DFT-PBE run on NW2 (P-3m1, #164), keeping the Ta2N lattice finished: calculated band gap = 0.00 eV